First-principles data

Calculations on SnAgGe (tin silver germanide) [F-43m] with PET-OMAD-S (machine-learned potential) (remark: without LO-TO splitting) yield a highest Γ-point phonon frequency of 134 cm^-1.

With DFT-r2SCAN, we obtain for LaInSc2Te2 (lanthanum indium scandium telluride) [P4mm] a unit-cell edge length a of 4.473 Å, a length of lattice vector c of 8.371 Å, a crystal density of 5.937 g cm⁻³, a mean nearest-neighbor separation of 3.038 Å and an average distance from La to its 5 nearest neighbors of 3.390 Å.

With DFT-PBEsol, we obtain for cubic perovskite BaZrS3 a calculated Eg^dir of 0.732 eV. When BaZrS3 (perovskite, Pnma) is measured, the band gap is 1.73 eV (direct, UV-Vis and photoluminescence).

Calculations on Ga4AlP2As3 [R3m] with DFT-PBEsol yield a polycrystalline transverse sound velocity of 3.173 km/s and a Debye characteristic temperature from elastic data of 376.2 K.